BaPbTiSnO₆ [Pm]
functional: optB86b-vdW+U
average electron effective mass: 0.43 mₑ

ZrTiN2 [R-3m], neutral B interstitial, 28-atom cell
functional: optB86b-vdW
DOS within ~0.4 eV of EF: 0.371 states/eV per atom